DFT results

Crystal	Space group	System	experiment	Theory	Result
kesterite-type InZn₂CuS₄	-	carriers: holes	-	HSE06	smallest eigenvalue of the HSE06 hole effective mass tensor 1.04 m₀; largest principal hole effective mass (HSE06) 1.04 m₀; hole density-of-states effective mass (HSE06) 1.98 m₀; assured HSE06 hole DOS effective mass 1.98 m₀; HSE06 hole complexity factor 2.6; assured HSE06 complexity factor for holes 2.6
Al₂GaIn₂O₆N	P6₃mc	temperature: 300	-	r2SCAN	lattice contribution to the thermal conductivity at room temperature, maximized over direction (Boltzmann equation, r2SCAN functional) 30.80 W/mK; average LTC at room temperature excluding isotope scattering, from r2SCAN Boltzmann transport calculations 26.88 W/mK; proportion of heat-carrying phonon scattering due to four-phonon interactions in an r2SCAN BTE calculation at room temperature 2.9 %; phonon mean free path at which the normalized cumulative κ_L reaches 0.5 (BTE with r2SCAN, T = 300 K) 98.0 nm; lattice contribution to the thermal conductivity along a at room temperature (Boltzmann transport, r2SCAN functional) 30.80 W/mK; κ_ph(300 K) parallel to b from the Peierls–Boltzmann equation at the r²SCAN level 30.80 W/mK
YSiF	Cmcm	spin-orbit: if heavy	-	phonons alone in r2SCAN, at 300 K	phonon contribution to the electrical resistivity at room temperature at the r2SCAN level, with any spin-orbit coupling (SOC) correction included 45.25 μΩ-cm; electron MFP at room temperature (r²SCAN, incl. SOC correction if any) 9.3 nm
Ca2YSi5	Amm2	-	-	r2SCAN+rVV10	modulus of rigidity 53 GPa; Young's modulus of elasticity 124 GPa
InLi₂PO₂N₂	Pmn2₁	-	-	HSE06	average volume per atom 11.0 Å^3/atom
Ag2PdPtS4	C2/m	(201) surface	-	r2SCAN	ionisation energy 5.81 eV
Hg₂GeSe₄(001) slab	P4̄2m	-	-	r2SCAN+rVV10	ionisation energy 5.70 eV
OsSi	Pm3̄m	-	-	a learned potential, harmonic, on a structure that the potential relaxed and DFT didn't	lowest Γ-point optical phonon frequency from a machine-learned potential (negative if imaginary) 245 1/cm; maximum phonon frequency at Γ from a machine-learned interatomic potential (no NAC) 245 1/cm; MLIP-predicted frequency of the softest cell-doubling mode (negative for an unstable mode) 99 1/cm; frequency of the most unstable phonon mode with a machine-learned interatomic potential (negative, or 0 if all modes are stable) 0 1/cm; upper limit of the phonon spectrum predicted by an ML potential 515 1/cm; first moment of the normalised phonon DOS from a machine-learned potential 238 1/cm
Al₂Sr₃O₆	R3c	-	-	HSE06	average volume per atom 15.3 Å^3/atom
ZrFr₂O₃(010) slab	Cmce	-	-	PBEsol	ionisation energy 3.74 eV
PtC₂O₂Cl₂	Pma2	-	-	rev-vdW-DF2	heat of formation -0.65 eV per atom
Re2C	P63/mmc	(20-23) surface	-	r2SCAN	workfunction 4.95 eV
WTl₄O₅	I4	-	-	r2SCAN+rVV10	K_0 51 GPa
beta-NaFeO2-type ZnGeN₂(110) slab	-	-	-	r2SCAN	ionisation energy 5.08 eV
AlMnB	Cmcm	-	-	r2SCAN	heat of formation -0.30 eV per atom
Pd₂BaGe₂	I4/mmm	-	-	PBEsol	magnetization M 0.00 Bohr magnetons per atom
PdCu₂Te₃	P6₃/mmc	-	-	r2SCAN	heat of formation -0.13 eV per atom
PtFeNaO₄	Pmc2₁	-	-	r2SCAN+U	K_0 157 GPa
Nb₁₁Ta₇Te₂₄	P2/m	-	-	rev-vdW-DF2	average volume per atom 23.8 Å^3/atom
W₄Al₃CoY₄O₂₄	P1	-	-	r2SCAN+rVV10	average volume per atom 10.9 Å^3/atom
Zr3TiTa16N24	C2/m	-	-	Meep, on r2SCAN	wire-grid polarizer extinction ratio at 248 nm 30.9 dB; transmittance of the wire-grid polariser at a wavelength of 248 nm 46 %
CoAsS	Pbca	-	CoAsS (cobaltite, Pca21): band gap 0.5 eV	HSE06	calculated E_gap 1.71 eV
MoWO₆	Pc	-	-	r2SCAN	magnetization M 0.00 Bohr magnetons per atom
CdCs₂GeSe₄	C2/c	-	-	r2SCAN+rVV10	average volume per atom 33.7 Å^3/atom